{"formula": "amorphous InGaZnO4", "case": "In atom (neighbours O at 2.07, 2.12, 2.19, 2.23 and 2.35 Å; H at 1.91 Å; nearest metal Zn at 2.96 Å; 1.91 Å from the defect) at interstitial H (charge 0; as H on metal; nearest metals Zn at 1.7 Å, In at 1.9 Å, Ga at 2.8 Å, Zn at 2.8 Å and In at 2.9 Å)", "xc": "LAK on r2SCAN geometries", "remark": "a learned potential made the glass; the structure isn't a minimum in HSE06; this form is never the stable one in HSE06", "s-orbital spin population in the atom's PAW sphere [electrons]": -0.002, "p-electron spin moment of the atom within its PAW sphere [electrons]": 0.004, "d-projected spin population within the atomic PAW sphere [electrons]": 0.022}
{"formula": "amorphous Ga2O3", "case": "Ga atom (neighbours O at 1.87, 1.91 and 1.92 Å; H at 2.16 Å; nearest metal Ga at 2.81 Å; 1.84 Å from the defect) with the most spin in its sphere at an O vacancy holding one H (charge 0; as H on metal; the missing O was bonded to 3 Ga; nearest metals Ga at 1.8 Å, Ga at 1.9 Å, Ga at 2.1 Å, Ga at 3.1 Å and Ga at 3.3 Å)", "xc": "HSE06 on r2SCAN geometries", "remark": "a learned potential made the glass; this form is never the stable one in HSE06", "s-orbital spin population in the atom's PAW sphere [electrons]": 0.122, "p-electron spin moment of the atom within its PAW sphere [electrons]": 0.087, "d-projected spin population within the atomic PAW sphere [electrons]": 0.005}
{"formula": "amorphous In-Ga-Zn-O (In:Ga:Zn = 2:3:1)", "case": "In atom (neighbours O at 2.14, 2.20, 2.23 and 2.39 Å; nearest metal Zn at 3.21 Å; 1.85 Å from the defect) with the most spin in its sphere at an O vacancy (charge +1; the missing O was bonded to 1 In, 1 Ga and 1 Zn; nearest metals In at 1.9 Å, Zn at 2.3 Å, Ga at 2.6 Å, In at 3.0 Å and In at 3.2 Å)", "xc": "DFT-r2SCAN", "remark": "a learned potential made the glass; this form is never the stable one in HSE06", "s-orbital spin population in the atom's PAW sphere [electrons]": 0.210, "p-electron spin moment of the atom within its PAW sphere [electrons]": 0.097, "d-projected spin population within the atomic PAW sphere [electrons]": -0.002}